Calculated properties

harmonic transition-state theory on optB88-vdW//rev-vdW-DF2 predicts that the surface reaction H2* + F* → HF* + H* on the Mo(111) surface (remark: the same calculation in rev-vdW-DF2 missed its lab check on barriers; only an estimate, as no saddle converged) has a log10 of the forward rate constant in s⁻¹ (200 °C, per site at unit coverages) of 5.2, a log10 of the forward rate constant in s⁻¹ (300 °C, per site at unit coverages) of 6.6, a log10 of the forward rate constant in s⁻¹ (400 °C, per site at unit coverages) of 7.6 and a log10 of the backward rate constant in s⁻¹ (300 °C, per site at unit coverages) of 12.8.

harmonic transition-state theory on rev-vdW-DF2 gives the reaction Al(acac)(CH3)2* → Al(CH3)2* + acac* on Ru(10-15) (acac: acetylacetonate) (remark: this method missed its lab check on barriers; only an estimate, as no saddle converged; further bonds break past the saddle) a log10 of the forward rate constant in s⁻¹ (200 °C) of 11.7, a log10 of the forward rate constant in s⁻¹ (300 °C) of 12.1, a log10 of the forward rate constant in s⁻¹ (400 °C) of 12.4, a log10 of the backward rate constant in s⁻¹ (300 °C, per site at unit coverages) of 9.1 and a log10 of the reaction probability per collision from the gas (300 °C) of 0.0.